Calculated properties

Formula & Symmetry & System & Method & Cell volume per atom [A^3/atom] \\
\hline
Be2CdS5Zn2 & #160 & P = 16 GPa & DFT (r2SCAN) & 15.9 \\
AsIn4NPSb & #8 & - & hybrid DFT (HSE06) & 25.2 \\
CCr2Ge2La & #123 & - & hybrid DFT (HSE06) & 16.0 \\
Hg2GeSiAs4 & I-4 & - & rev-vdW-DF2 & 25.9 \\